{"formula": "tetragonal AlGaFePd", "sg": "P4mm, tetragonal", "xc": "SevenNet-l3i5 (machine-learned potential)", "remark": "without LO-TO splitting", "highest optical phonon frequency at Γ [cm⁻¹]": 343}